Computed values

[r2SCAN+rVV10] Be₃HCl₅ [Cc]: E_f = -1.42 eV atom⁻¹
[DFT-r2SCAN] cubic perovskite BaMoO3 [Pm-3m]: bulk modulus B0 = 184 GPa
[DFT-r2SCAN] OsRuV₂ [Fm-3m]: calculated bandgap energy = 0.00 eV
[DFT-PBE] Rh₂Si [Pnma]: shear elastic modulus = 76.9 GPa, elastic modulus = 207 GPa